Calculated properties

crystal; symmetry; case; method; result
YCuAg; C2/m; -; r2SCAN; enthalpy of formation -0.3 eV/atom
monoclinic Ca5MgS6; C2/m, #12; -; PBEsol; cell volume per atom 22 Å3/atom
tetragonal YAgS2; P-42_1m, #113; -; HSE12s; "C33 101.4 GPa; C44 32.46 GPa; Poisson's ratio (Hill) 0.294; longitudinal sound speed in the polycrystalline material 4.802 km/s; transverse acoustic velocity vT in polycrystalline form 2.592 km/s; θD from the mean sound velocity 307.6 K"
tetragonal NbAl3 (niobium trialuminide); P4/mmm, #123; -; PBEsol+DMFT; "maximum long-time d-shell magnetic moment in the paramagnetic phase 0.071 μB; maximum short-time (τ = 0) d-shell moment 1.719 μB; quasiparticle mass renormalisation 1.048"
cubic BaSrMg; F-43m, #216; -; HSE06; "density of states within about 0.2 eV of the Fermi energy 1.481 states/eV per atom; average electron speed at the Fermi level 2.799 10⁵ m/s"
orthorhombic PdAgO2; Pmmm, #47; +2% biaxial strain parallel to (001); HSE06; "density of states within about 0.2 eV of the Fermi energy 0.201 states/eV per atom; average electron speed at the Fermi level 5.117 10⁵ m/s; strain energy Es 6.289 meV/atom; average of the two in-plane principal stresses (tension taken as positive) 3.698 GPa"
tetragonal Rb (rubidium); I4/mmm, #139; -; WC; "density of states within about 0.2 eV of the Fermi energy 0.910 states/eV per atom; average electron speed at the Fermi level 7.416 10⁵ m/s"
cubic MgHfIrTl; F-43m, #216; -; PBEsol; me* 1.04 m0